Computed values

- gas-phase reaction CH2CHNCCH2 → CH2CN + CH2CH: a collision-limit estimate on ωB97M(2)//PBE0-D3(BJ) with Lindemann falloff (remark: not checked against measurements) upper bound on the rate constant as log10(k/s⁻¹), 300 °C, 100 Pa N₂ -7.2